First-principles data

TASK gives O_i near the SiO2/Si0.5Ge0.5(001) interface, Si0.5Ge0.5 strained to Si (8.6 Å into the Si0.5Ge0.5 from interface 1, bonded to 2 Si at charge 0) (remark: one site in one model; shallow levels aren't counted) a stable charge across the gap of Si0.5Ge0.5 of 0.00 e. r2SCAN predicts that a Si dangling bond (backed by one Ge, one O and one Si) with added SH near the interface of HfO2/SiO2 on Si0.5Ge0.5(001) strained to Si (0.6 Å below interface 1 on the Si0.5Ge0.5 side, top SiO2/Si0.5Ge0.5(001) interface) (remark: one site in one model; shallow levels aren't counted; a lower structure may be missing) has a stable charge across the gap of Si0.5Ge0.5 of 0.00 e.